{"compound": "Ni2CoGe", "space_group": "F-43m", "method": "DFT-LDA", "density of electronic states g(E) within roughly 0.2 eV on either side of the Fermi level [states/eV per atom]": 1.124, "average band velocity magnitude at EF [10⁵ m/s]": 1.940}
{"compound": "cubic LuNi₂", "space_group": "Fd3̄m", "system": "same cell size and shape as ScNi₂", "method": "SevenNet-l3i5 (machine-learned potential)", "remark": "without LO-TO splitting", "highest Γ-point phonon frequency [cm⁻¹]": 341}